PBE0-D3(BJ) gives gaseous Pt(acac)2 (acac: acetylacetonate) a center-to-ligand Pt-O distance of 1.976 Å, a partial charge on the central Pt from intrinsic atomic orbitals of 0.84 e and a partial atomic charge of the central Pt by Bader partitioning of 1.01 e. ωB97X-D3(BJ) predicts that an intermediate of the gas-phase ligand exchange Pt(acac)2 + SiH2Cl2 → Pt(acac)Cl + SiH2ClOC(CH3)(CHC(CH3)(O)) (singlet, with both the old and the new bonds; acac: acetylacetonate) has a r_Pt–O (bond cleaved in the reaction) of 2.04 Å, a bond order (Mayer) of the Pt–O bond broken on going from reactants to products of 0.43, a r_Si–Cl (bond cleaved in the reaction) of 2.44 Å, a bond order (Mayer) of the Si–Cl bond broken on going from reactants to products of 0.54, a r(Pt–Cl) for the bond made in the reaction of 2.30 Å and a Mayer bond order of the new Pt–Cl bond made by the reaction of 0.65. ωB97X-D3(BJ) predicts that the product complex of the gas-phase ligand exchange Pt(acac)2 + AlH3 → PtH(acac) + AlH2(acac) (singlet; acac: acetylacetonate) has a r_Pt–O (bond cleaved in the reaction) of 2.00 Å, a bond order (Mayer) of the Pt–O bond broken on going from reactants to products of 0.51, a r_Al–H (bond cleaved in the reaction) of 2.10 Å, a bond order (Mayer) of the Al–H bond broken on going from reactants to products of 0.22, a r(Pt–H) for the bond made in the reaction of 1.57 Å and a Mayer bond order of the new Pt–H bond made by the reaction of 0.75. ωB97X-D3(BJ) gives the gas-phase ligand exchange Pt(acac)2 + Si2H6 → PtH(acac) + CH3C(O)CHC(CH3)OSiH2SiH3 (acac: acetylacetonate) a reacting Pt-O bond length in reactant 1 of 1.99 Å, a Mayer bond order of the reacting Pt-O bond in the first reactant of 1.21, a Hirshfeld partial charge on the Pt atom of the first reactant of 0.34 e, a separation between the Si and H atoms of the second reactant's reacting bond of 1.49 Å, a Si–H Mayer bond order in the second reactant (reacting bond) of 0.95 and a Hirshfeld charge of the reacting Si atom in the second reactant of 0.2 e.